Calculated properties

crystal	space group	case	method	result
Zn5S2Se2Te	R3m, no. 160	ε_biax = +3% in the (10-10) plane	SG4	energy relative to the unstrained cell 13.20 meV/atom; mean in-plane stress, positive in tension 3.202 GPa
Zn2ZrTi	P4mm, no. 99	-	PET-OMAD-S (machine-learned potential)	shear modulus (Hill average) 46.35 GPa; Young's modulus (Hill average) 120.4 GPa; elastic constant C11 140.9 GPa; elastic constant C12 63.26 GPa; elastic constant C13 87.10 GPa; elastic constant C33 144.4 GPa
Cs3PS3	R3m	-1.5% uniaxial strain along [1-100]	r2SCAN	mean transverse strain 0.360 %
Cd6Hg2Se5Te3	P3m1, no. 156	-	PBEsol	lowest optical phonon at the zone centre (negative if imaginary) 13.65 cm⁻¹